* monoclinic CdCo16Ge7O32 in Cm, monoclinic: HSE06 maximum local magnetic moment 2.96 μ_B, J_s 0.00 T, E(lowest non-FM order) − E(FM) -6 meV per magnetic atom
* tetragonal Cr2NbO6 in P4_2/mnm, tetragonal: r2SCAN+U compression modulus 232 GPa